First-principles data

[HSE06 hybrid DFT] Cd2HgZn3S6 [Pm]: theoretical maximum gap around the Fermi energy = 2.008 eV, theoretical electronic gap between occupied and empty levels = 2.008 eV